Calculated properties

Task: estimate the SCAN result for neutral Ge(C) (site 2 of 3) in Ge4Si5C3 in P3m1, No. 156 (36-atom supercell, referenced to the pure elements) (remark: doubtful: it includes the strain energy of another functional's geometry).
Answer: defect formation enthalpy ΔH_f -1.14 eV